Simulation summary

- Ag1 Ba2 I6 Tl1 (R3): PET-MAD-S 1.6 (machine-learned potential) E_f -1.56 eV/atom
- CaGa2Se4 (I422): DD-r2SCANH calculated band-gap energy 3.05 eV